DFT results

r2SCAN-D4//ωB97X-D3(BJ) predicts that the gas-phase ion-pair formation e⁻ + Cr(CO)5 → Cr(CO)4⁻ + CO⁺ + e⁻ (remark: not checked against measurements) has a 0 K thermochemical threshold energy of 13.68 eV.
CCSD(T)//ωB97X-D3(BJ) gives the gas-phase dissociative electron attachment e⁻ + PO(OMe) → P(OMe) + O⁻ (remark: not checked against measurements) a 0 K thermochemical threshold energy of 5.72 eV.
PBE0-D3(BJ)//ωB97X-D3(BJ) gives the gas-phase dissociative electron attachment e⁻ + GaCl2(NC4H8) → GaCl2 + NC4H8⁻ (ligand: pyrrolidino) (remark: not checked against measurements) a 0 K thermochemical threshold energy of 2.52 eV.
r2SCAN-D4//ωB97X-D3(BJ) gives Cl atom elimination from GaCl2(AsH3) upon gas-phase electron capture to leave the GaCl(AsH3)⁻ anion (remark: not checked against measurements) a 0 K thermochemical threshold energy of 2.11 eV.
B2GP-PLYP-D3(BJ)//ωB97X-D3(BJ) predicts that the reaction GeCl2(PH3)(g) + e⁻ → GeCl(PH3)⁺(g) + Cl(g) + 2e⁻ (remark: not checked against measurements) has a 0 K thermochemical threshold energy of 10.45 eV.
ωB97M-V//ωB97X-D3(BJ) predicts that the gas-phase dissociative electron attachment e⁻ + Et2S2 → CH3CH2SS + C2H5⁻ (parent molecule: diethyl disulfide) (remark: not checked against measurements) has a 0 K thermochemical threshold energy of 2.72 eV.
PBE0-D3(BJ)//ωB97X-D3(BJ) gives the gas-phase dissociative electron attachment e⁻ + PtMe → Pt + CH3⁻ (remark: not checked against measurements; a ground state's spin is unsure) a 0 K thermochemical threshold energy of 3.04 eV.
B2GP-PLYP-D3(BJ)//ωB97X-D3(BJ) predicts that the gas-phase ion-pair formation e⁻ + AsH2(NHMe) → AsH(NHMe)⁺ + H⁻ + e⁻ (remark: not checked against measurements) has a 0 K thermochemical threshold energy of 9.24 eV.
r2SCAN-D4//ωB97X-D3(BJ) gives the gas-phase dissociative electron attachment e⁻ + Zr(iPr)(OMe)3 → Zr(iPr)(OMe)2⁻ + OCH3 (remark: not checked against measurements) a 0 K thermochemical threshold energy of 4.64 eV.
CCSD(T)//ωB97X-D3(BJ) predicts that the gas-phase dissociative ionization e⁻ + InMe(tBu) → InMe + tBu⁺ + 2 e⁻ (remark: not checked against measurements) has a 0 K thermochemical threshold energy of 7.49 eV.
PBE0-D3(BJ)//ωB97X-D3(BJ) gives the gas-phase dissociative electron attachment e⁻ + Hf(OMe)4(NCMe) → Hf(OMe)4⁻ + MeCN (NCMe: acetonitrile) (remark: not checked against measurements) a 0 K thermochemical threshold energy of 0.98 eV.
ωB97M-V//ωB97X-D3(BJ) gives the Cl⁻ + CoF⁺ ion-pair channel of gas-phase CoFCl under electron impact (remark: not checked against measurements) a 0 K thermochemical threshold energy of 9.38 eV.
ωB97M-V//ωB97X-D3(BJ) gives the gas-phase ion-pair formation e⁻ + Si(tBu)Cl3 → Si(tBu)Cl2⁺ + Cl⁻ + e⁻ (remark: not checked against measurements) a 0 K thermochemical threshold energy of 8.20 eV.
CCSD(T)//ωB97X-D3(BJ) predicts that the reaction TeOF4(g) + e⁻ → TeF4⁺(g) + O(g) + 2e⁻ (remark: not checked against measurements) has a 0 K thermochemical threshold energy of 14.18 eV.
r2SCAN-D4//ωB97X-D3(BJ) gives the gas-phase dissociative electron attachment e⁻ + Ru(acac)3 → Ru(acac)2⁻ + acac (acac: acetylacetonato) (remark: not checked against measurements) a 0 K thermochemical threshold energy of 2.25 eV.
B2GP-PLYP-D3(BJ)//ωB97X-D3(BJ) predicts that the gas-phase dissociative ionization e⁻ + Si2Me6 → SiMe2(SiMe3)⁺ + CH3 + 2 e⁻ (remark: not checked against measurements) has a 0 K thermochemical threshold energy of 9.69 eV.